DFT results

α-cristobalite SiO2(101) with 4.9 single silanols per nm², N atom (in C8H23HfN4; bonded to 2 C and Hf; one of 2 alike) of the adsorbed product of the step O-Hf(NEtMe)3* + Me2NNH2 → O-Hf(NEtMe)2(NHNMe2)* + HNEtMe (earlier: Hf(NEtMe)4 binds at O-H and loses NEtMe as HNEtMe), coverage 0.61 per nm² / HSE06 ΔSCF on r2SCAN+rVV10 geometries (remark: its lab check passed, but had no case like this; the product may have lower forms) / core-level N 1s binding energy (from the vacuum level of the adsorbate-free surface, calibrated to one measured line): 402.66 eV
β-Si₃N₄(0001) termination carrying 6.0 NH₂ + 6.0 NH per nm², surface N atom (bonded to 2 Si, and to Mg of the adsorbate; 1.5 Å below the adsorbate-free surface's top heavy atom) beside the adsorbed product of the step N-H* + MgCp2 → N-Mg(C5H5)* + CpH, 0.67 nm⁻² coverage / HSE06 ΔSCF on r2SCAN+rVV10 geometries (remark: its lab check passed, but had no case like this; the product may have lower forms) / core-level N 1s binding energy (from the vacuum level of the adsorbate-free surface, calibrated to one measured line): 399.24 eV / core-level N 1s binding-energy shift (relative to the substrate's own line): -1.20 eV
bare AlN(10-10), surface N atom (bonded to H and 3 Al; level with the adsorbate-free surface's top heavy atom) beside reacted acetic acid (split into C2H3O2 (on Al) and H (on N)), coverage 1.08 per nm² / HSE06 ΔSCF on r2SCAN+rVV10 geometries (remark: its lab check passed, but had no case like this; other products may be lower) / core-level N 1s binding energy (from the vacuum level of the adsorbate-free surface, calibrated to one measured line): 402.53 eV / core-level N 1s binding-energy shift (relative to the substrate's own line): 1.41 eV
adsorbate-free Si(100) with buckled Si-Si dimers in a p(2×2) arrangement, N atom (in C6H18N3Sn; bonded to 2 C and Sn, and to Si of the surface; one of 2 alike) of reacted Sn(NMe2)4 (split into C6H18N3Sn (on Si) and C2H6N (on Si)), 0.85 nm⁻² coverage / HSE06 ΔSCF on r2SCAN+rVV10 geometries (remark: its lab check passed, but had no case like this; other products may be lower) / core-level N 1s binding energy (from the vacuum level of the adsorbate-free surface, calibrated to one measured line): 404.35 eV
bare W(110), N atom (in C6H18N3Ti; bonded to 2 C and Ti) of the adsorbed product of the step Ti(NMe2)4 → Ti(NMe2)3* + NMe2*, coverage 0.88 per nm² / PBEsol ΔSCF on r2SCAN+rVV10 geometries (remark: its lab check passed, but had no case like this; the product may have lower forms) / core-level N 1s binding energy (from the Fermi level, calibrated to one measured line): 397.92 eV
pristine Mo(110), N atom (bonded to 2 C and Sn; one of 2 alike) of intact adsorbed Sn(NMe2)4, 0.89 nm⁻² coverage / RPBE ΔSCF on r2SCAN+rVV10 geometries (remark: its lab check passed, but had no case like this; at best metastable, as a reacted form is lower) / core-level N 1s binding energy (from the Fermi level, calibrated to one measured line): 397.64 eV
non-crystalline HfO₂ carrying 6.7 OH per nm² of surface, N atom (bonded to N, and to Hf of the surface) of intact adsorbed N2O, 0.84 nm⁻² coverage / PBEsol ΔSCF on r2SCAN+rVV10 geometries (remark: its lab check passed, but had no case like this; one small patch, and a learned potential made the glass; less sure, as electrons probably drifted into a level that the hole pulls down) / core-level N 1s binding energy (from the vacuum level of the adsorbate-free surface, calibrated to one measured line): 406.52 eV
non-crystalline InGaZnO₄ carrying 6.9 OH per nm² of surface, N atom (bonded to 2 C and Hf; accepting an H bond from O; one of 2 alike) of intact adsorbed Hf(NMe2)4, 0.86 nm⁻² coverage / HSE06 ΔSCF on r2SCAN+rVV10 geometries (remark: its lab check passed, but had no case like this; one small patch, and a learned potential made the glass; the surface is metastable, as it has a lower form) / core-level N 1s binding energy (from the vacuum level of the adsorbate-free surface, calibrated to one measured line): 402.58 eV
Ru(0001), with a full layer of H in fcc hollows, N atom (in C11H24N3Zr, which has no bond to the surface; bonded to 2 C and Zr; one of 2 alike) of reacted ZrCp(NMe2)3 (turned into C11H24N3Zr (with H from the slab, with no bond to the surface)), coverage 0.99 per nm² / RPBE ΔSCF on r2SCAN+rVV10 geometries (remark: its lab check passed, but had no case like this; other products may be lower; the hole is probably overscreened in this small cell; a charge-transfer final state, so the main line may lie higher) / core-level N 1s binding energy (from the Fermi level, calibrated to one measured line): 399.22 eV
clean (100)-oriented TiN surface, surface N atom (bonded to 5 Ti, and to Hf of the adsorbate; 0.1 Å above the adsorbate-free surface's top heavy atom) beside the adsorbed product of the step HfCl4 → HfCl3* + Cl*, 0.86 nm⁻² coverage / RPBE ΔSCF on r2SCAN+rVV10 geometries (remark: its lab check passed, but had no case like this; the program warned about the relaxation's electronic state; the product may have lower forms) / core-level N 1s binding energy (from the Fermi level, calibrated to one measured line): 397.68 eV / core-level N 1s binding-energy shift (relative to the substrate's own line): 0.46 eV
pristine Ir(111), N atom (in NH2; bonded to 2 H, and to 2 Ir of the surface; one of 2 alike) of the adsorbed product of the step N2H4 → NH2* + NH2* (N2H4 dissociates at its N-N bond), 0.98 nm⁻² coverage / RPBE ΔSCF on r2SCAN+rVV10 geometries (remark: the product may have lower forms) / core-level N 1s binding energy (from the Fermi level, calibrated to one measured line): 398.67 eV
bare Al(111), N atom (bonded to 2 H, and to 2 Al of the surface) of intact adsorbed NH2, coverage 0.91 per nm² / RPBE ΔSCF on r2SCAN+rVV10 geometries (remark: its lab check passed, but had no case like this) / core-level N 1s binding energy (from the Fermi level, calibrated to one measured line): 398.71 eV